First-principles data

r²SCAN's bands fitted to HSE06's (with spin-orbit coupling) predicts that HgCd2ZnSb4 (P21) (temperature: 600, bands: hse06, carriers: holes, doping: 19) has a HSE06 band gap of the underlying bands, including spin–orbit coupling of 0.33 eV.

r²SCAN's bands fitted to HSE06's (with spin-orbit coupling) predicts that half-Heusler TiNiGe (F-43m) (temperature: 300, bands: hse06, carriers: holes, doping: 19) has a HSE06 band gap of the underlying bands, including spin–orbit coupling of 0.85 eV.

r²SCAN's bands fitted to HSE06's (with spin-orbit coupling) gives Zn2SnSiAs4 (I-42m) (temperature: 900, bands: hse06, carriers: electrons, doping: 19) a HSE06 band gap of the underlying bands, including spin–orbit coupling of 0.72 eV.

r²SCAN's bands fitted to HSE06's (with spin-orbit coupling) predicts that monoclinic ordered Mg₀.₅Cd₀.₅Sb (P2₁/c) (temperature: 600, bands: hse06, carriers: electrons, doping: 19) has a HSE06 band gap of the underlying bands, including spin–orbit coupling of 0.87 eV.

r²SCAN's bands fitted to HSE06's (with spin-orbit coupling) gives tetragonal ordered Ga₀.₅Al₀.₅Sb (I-42d) (temperature: 300, bands: hse06, carriers: electrons, doping: 19) a HSE06 band gap of the underlying bands, including spin–orbit coupling of 1.23 eV.

r²SCAN's bands fitted to HSE06's (with spin-orbit coupling) predicts that tetragonal Ag₂CdTiTe₄ (silver cadmium titanium telluride) (I-42m) (temperature: 300, bands: hse06, carriers: holes, doping: 19) has a HSE06 band gap of the underlying bands, including spin–orbit coupling of 0.94 eV.

r²SCAN's bands fitted to HSE06's (with spin-orbit coupling) gives monoclinic AuSbTe (C2/c) (temperature: 600, bands: hse06, carriers: holes, doping: 19) a HSE06 band gap of the underlying bands, including spin–orbit coupling of 0.38 eV.

r²SCAN's bands fitted to HSE06's (with spin-orbit coupling) gives cubic copper tantalum telluride (P-43m) (temperature: 300, bands: hse06, carriers: electrons, doping: 19) a HSE06 band gap of the underlying bands, including spin–orbit coupling of 1.58 eV.

r²SCAN's bands fitted to HSE06's (with spin-orbit coupling) gives demicheleite-(I) (bismuth sulfoiodide) (temperature: 900, bands: hse06, carriers: electrons, doping: 19) a HSE06 band gap of the underlying bands, including spin–orbit coupling of 1.67 eV.

r²SCAN's bands fitted to HSE06's (with spin-orbit coupling) gives rhombohedral SbSiTe₃ (R-3) (temperature: 600, bands: hse06, carriers: holes, doping: 19) a HSE06 band gap of the underlying bands, including spin–orbit coupling of 0.96 eV.

r²SCAN's bands fitted to HSE06's (with spin-orbit coupling) gives tetragonal Cd₂AuGaTe₄ (cadmium gold gallium telluride) (I-4) (temperature: 600, bands: hse06, carriers: holes, doping: 19) a HSE06 band gap of the underlying bands, including spin–orbit coupling of 0.60 eV.

r²SCAN's bands fitted to HSE06's (with spin-orbit coupling) gives cubic Tl₂Ni₂O₇ (thallium nickel oxide) (Fd-3m) (temperature: 900, bands: hse06, carriers: electrons, doping: 19) a HSE06 band gap of the underlying bands, including spin–orbit coupling of 2.21 eV.

r²SCAN's bands fitted to HSE06's (with spin-orbit coupling) gives orthorhombic copper antimony ditelluride (Pnma) (temperature: 600, bands: hse06, carriers: electrons, doping: 19) a HSE06 band gap of the underlying bands, including spin–orbit coupling of 0.62 eV.

r²SCAN's bands fitted to HSE06's (with spin-orbit coupling) predicts that tetragonal Ba₂AuP (barium gold phosphide) (I4₁/amd) has a HSE06 band gap of the underlying bands, including spin–orbit coupling of 0.85 eV.

r²SCAN's bands fitted to HSE06's (with spin-orbit coupling) gives orthorhombic In₅As₃Se₃ (Pmm2) a HSE06 band gap of the underlying bands, including spin–orbit coupling of 0.85 eV.

r²SCAN's bands fitted to HSE06's (with spin-orbit coupling) predicts that tetragonal TlBiS₄ (thallium bismuth sulfide) (P4/nbm) (temperature: 900, bands: hse06, carriers: electrons, doping: 19) has a HSE06 band gap of the underlying bands, including spin–orbit coupling of 0.34 eV.

r²SCAN's bands fitted to HSE06's (with spin-orbit coupling) predicts that half-Heusler ScNiSb (F-43m) (temperature: 300, bands: hse06, carriers: holes, doping: 19) has a HSE06 band gap of the underlying bands, including spin–orbit coupling of 0.35 eV.

r²SCAN's bands fitted to HSE06's (with spin-orbit coupling) predicts that CsInSb4 (Pnma) (temperature: 300, bands: hse06, carriers: electrons, doping: 19) has a HSE06 band gap of the underlying bands, including spin–orbit coupling of 0.60 eV.

r²SCAN's bands fitted to HSE06's (with spin-orbit coupling) gives orthorhombic Mg₂GeTe₄ (Pnma) (temperature: 900, bands: hse06, carriers: holes, doping: 19) a HSE06 band gap of the underlying bands, including spin–orbit coupling of 0.93 eV.

r²SCAN's bands fitted to HSE06's (with spin-orbit coupling) predicts that monoclinic CuAu₂NbTeSe₃ (Cm) (temperature: 600, bands: hse06, carriers: electrons, doping: 19) has a HSE06 band gap of the underlying bands, including spin–orbit coupling of 1.54 eV.

r²SCAN's bands fitted to HSE06's (with spin-orbit coupling) predicts that rhombohedral In₆TeO₁₂ (R-3) (temperature: 900, bands: hse06, carriers: electrons, doping: 19) has a HSE06 band gap of the underlying bands, including spin–orbit coupling of 2.87 eV.

r²SCAN's bands fitted to HSE06's (with spin-orbit coupling) predicts that monoclinic Pd₃SnO₈ (palladium tin oxide) (P2₁/c) (temperature: 900, bands: hse06, carriers: electrons, doping: 19) has a HSE06 band gap of the underlying bands, including spin–orbit coupling of 1.73 eV.

r²SCAN's bands fitted to HSE06's (with spin-orbit coupling) gives orthorhombic Ge₃TeSe₂ (Pnma) (temperature: 600, bands: hse06, carriers: electrons, doping: 19) a HSE06 band gap of the underlying bands, including spin–orbit coupling of 1.05 eV.

r²SCAN's bands fitted to HSE06's (with spin-orbit coupling) predicts that orthorhombic AgCu₃O₂ (silver copper oxide) (Ibam) (temperature: 900, bands: hse06, carriers: electrons, doping: 19) has a HSE06 band gap of the underlying bands, including spin–orbit coupling of 1.61 eV.

r²SCAN's bands fitted to HSE06's (with spin-orbit coupling) predicts that tetragonal Zr₁₀Co₅Ir₄CuSn₂Bi₈ (P-4) (temperature: 900, bands: hse06, carriers: electrons, doping: 19) has a HSE06 band gap of the underlying bands, including spin–orbit coupling of 0.89 eV.

r²SCAN's bands fitted to HSE06's (with spin-orbit coupling) gives hexagonal TlScSe₂ (thallium scandium selenide) (P6₃/mmc) (temperature: 300, bands: hse06, carriers: electrons, doping: 19) a HSE06 band gap of the underlying bands, including spin–orbit coupling of 0.86 eV.

r²SCAN's bands fitted to HSE06's (with spin-orbit coupling) predicts that BaAgCuSiTe4 (I-4) (temperature: 600, bands: hse06, carriers: holes, doping: 19) has a HSE06 band gap of the underlying bands, including spin–orbit coupling of 1.09 eV.

r²SCAN's bands fitted to HSE06's (with spin-orbit coupling) gives CdZnSb2 (P21/c) (temperature: 600, bands: hse06, carriers: holes, doping: 19) a HSE06 band gap of the underlying bands, including spin–orbit coupling of 0.47 eV.

r²SCAN's bands fitted to HSE06's (with spin-orbit coupling) gives In2GaAlSiTe4 (P-3m1) a HSE06 band gap of the underlying bands, including spin–orbit coupling of 1.00 eV.

r²SCAN's bands fitted to HSE06's (with spin-orbit coupling) gives triclinic ruthenium tetraphosphide (temperature: 600, bands: hse06, carriers: holes, doping: 19) a HSE06 band gap of the underlying bands, including spin–orbit coupling of 1.92 eV.

r²SCAN's bands fitted to HSE06's (with spin-orbit coupling) gives rock-salt scandium nitride (Fm-3m) (temperature: 300, bands: hse06, carriers: holes, doping: 19) a HSE06 band gap of the underlying bands, including spin–orbit coupling of 0.89 eV.

r²SCAN's bands fitted to HSE06's (with spin-orbit coupling) gives Ga2GeTe2 (R3m) (temperature: 600, bands: hse06, carriers: electrons, doping: 19) a HSE06 band gap of the underlying bands, including spin–orbit coupling of 0.58 eV.